Simulation summary

* monoclinic Sr2GeF8 (#12), holes: HSE06 + SOC Seebeck coefficient at 900 K (doping 1e+18 per cm³) 808 μV/K, Seebeck coefficient at 900 K (doping 1e+19 per cm³) 610 μV/K, Seebeck coefficient at 900 K (doping 1e+20 per cm³) 411 μV/K, Seebeck coefficient at 900 K (doping 1e+21 per cm³) 214 μV/K
* rhombohedral LiAuF6 (#148), holes: HSE06 + SOC (remark: The holes are so heavy that they may hop rather than move in bands, which the calculation assumes) Seebeck coefficient at 900 K (doping 1e+18 per cm³) 865 μV/K, Seebeck coefficient at 900 K (doping 1e+19 per cm³) 667 μV/K, Seebeck coefficient at 900 K (doping 1e+20 per cm³) 469 μV/K, Seebeck coefficient at 900 K (doping 1e+21 per cm³) 268 μV/K
* Cd3Se2S (Cc): r²SCAN and r²SCAN+rVV10 (remark: signs depend on the cell's orientation) electrons' part of the Pockels coefficient (r33) 3.14 pm/V, electrons' part of the Pockels coefficient (r11) -2.21 pm/V, electrons' part of the Pockels coefficient (r62) 2.22 pm/V, electrons' part of the Pockels coefficient (r21) 2.22 pm/V, electrons' part of the Pockels coefficient (r42) -1.58 pm/V, electrons' part of the Pockels coefficient (r23) -1.58 pm/V
* inverse spinel CuGa2O4 (Imma): DFT (r2SCAN) energy above hull 35 meV/atom, cohesive energy 4.67 eV/atom, density 6.20 g/cm³ [experimental value: CuGa2O4 (spinel, Fd-3m): density = 6.17 g/cm³ (X-ray density)]
* monoclinic CaO2 (#15), conduction-band electrons: r²SCAN + SOC Seebeck coefficient at 900 K (doping 1e+18 per cm³) -782 μV/K, Seebeck coefficient at 900 K (doping 1e+19 per cm³) -584 μV/K, Seebeck coefficient at 900 K (doping 1e+20 per cm³) -386 μV/K, Seebeck coefficient at 900 K (doping 1e+21 per cm³) -192 μV/K
* monoclinic Sr3CoRuO6 (#15), 300 K: r²SCAN+U median free path (heat carriers) 23 nm, median speed (heat carriers) 3.1 km/s, median lifetime (heat carriers) 5.7 ps
* CaB4O6F2 (P-1): DFT (r2SCAN) static dielectric constant 5.1
* rhombohedral Sr3CoScO6 (#167), 300 K: r²SCAN+U cubic forces at classical thermal displacements percent of harmonic 13, four phonon percent of heat carrying phonons scattering 4, tunnelling percent of conductivity 6